compound  case  functional  remark  average Bader charge per Sn atom [e]  average Bader charge per Zr atom [e]  average Bader charge per O atom [e]
tetragonal (P42/nmc) ZrO2 doped with 6.25 at.% Sn (cation basis)  on a (111) polar-phase template at +2% epitaxial strain, in its own energetically favored orientation, one Zr30Sn2O64 quasirandom configuration  r²SCAN+rVV10  the tetragonal cell is distorted, and is tetragonal only on average  2.59  2.69  -1.34